crystal, system, functional, remark, activation barrier (from the adsorbed state) [eV], transition-state energy (relative to the separated reactants) [eV], reverse barrier (from the adsorbed products) [eV], "overall barrier (largest rise from any state to a later one, desorption included) [eV]"
α-cristobalite SiO2(101) with 4.9 single silanols per nm², "reaction Ge-O-H* + Ti(OMe)4 → Ge-O-Ti(OMe)3* + MeOH (next cycle's ligand exchange; following O-H* + GeCl4 → O-GeCl3* + HCl and then O-GeCl3* + H2O → O-GeCl2(OH)* + HCl and then O-GeCl2(OH)* + H2O → O-GeCl(OH)2* + HCl and then O-GeCl(OH)2* + H2O → O-Ge(OH)3* + HCl; the grafted Ge is bonded to one O of the surface), 1.63 nm² cell", HSE06-D3(BJ)//r2SCAN+rVV10, r2SCAN+rVV10 missed its lab check on barriers, 0.51, -0.85, 0.53, 0.56